First-principles data

| Compound | Symmetry | Functional | r2SCAN Reuss-averaged bulk modulus at 300 K [GPa] |
|---|---|---|---|
| LaB2C2 | No. 140 | r2SCAN, Reuss's bound at 300 K | 150 |
| Al2Cu2Si3P7 | No. 5 | r2SCAN, Reuss's bound at 300 K | 96.2 |
| BiSrO2I | No. 63 | r2SCAN, Reuss's bound at 300 K | 35 |
| MoAlSi | P3212 | r2SCAN, Reuss's bound at 300 K | 182.6 |
| ZrIrSb | F-43m | r2SCAN, Reuss's bound at 300 K | 158 |
| 2H-CuInO2 | P63/mmc | r2SCAN, Reuss's bound at 300 K | 129 |
| SnAg7 | No. 187 | r2SCAN, Reuss's bound at 300 K | 86.2 |
| LiRh2P | Fm-3m | r2SCAN, Reuss's bound at 300 K | 193.5 |